Within r2SCAN+rVV10 with HSE06 band edges, a film of Pt₂Te₃ (0001) [R3̄m] on Si (111) [Fd3̄m] (remark: this method failed a lab check: a barrier's change between two metals on one substrate) is found to have an electron barrier height of 0.52 eV and a hole barrier height of 0.59 eV.